Compound, Space group, System, Method, Remark, Result
TiBiFe₂O₆, #146, -, r²SCAN+rVV10, not the ground state, total density of states (TDOS) at EF 0.525 states/eV per atom; electron spin polarization in an energy window around EF -100 %; maximum local spin moment 3.917 μB
Ni₂AgSn, #225, +0.8% equibiaxial strain in (111), DFT-PBEsol, -, total density of states (TDOS) at EF 0.555 states/eV per atom; Fermi velocity averaged over the Fermi surface 6.294 10⁵ m/s; strain energy 1.606 meV/atom; average in-plane stress (σxx + σyy)/2 (tensile > 0) 2.245 GPa
Ti3Ag, Pm-3m, -, WC, -, total density of states (TDOS) at EF 2.196 states/eV per atom; Fermi velocity averaged over the Fermi surface 1.538 10⁵ m/s
NbN, Fm-3m, -, DFT-PBE, doubtful, total density of states (TDOS) at EF 0.435 states/eV per atom
WNbS₂Te₂, #156, -, r²SCAN+rVV10, -, total density of states (TDOS) at EF 0.794 states/eV per atom
CsK₄, #12, -, DFT-PBE, doubtful, total density of states (TDOS) at EF 0.770 states/eV per atom
ZrTiSi₂, #26, -, DFT-r2SCAN, doubtful, total density of states (TDOS) at EF 0.255 states/eV per atom
NiCuAl, P3m1, "+3.6% biaxial strain in the (10-10) plane, other dimensions held", DFT-PBE, -, total density of states (TDOS) at EF 0.528 states/eV per atom; Fermi velocity averaged over the Fermi surface 5.030 10⁵ m/s; average in-plane stress (σxx + σyy)/2 (tensile > 0) 9.800 GPa